Calculations on KSmHP3O10 (P-1) (at 300 K) with r2SCAN yield a v_median of heat carriers along the axis of largest κ of 2.2 km/s and a median τ of heat-carrying phonons along the κ_max direction of 6.4 ps.
Calculations on CsAuPSeS2 (C2/m) (at 600 K) with r2SCAN+rVV10 yield a v_median of heat carriers along the axis of largest κ of 1.3 km/s and a median τ of heat-carrying phonons along the κ_max direction of 5.8 ps.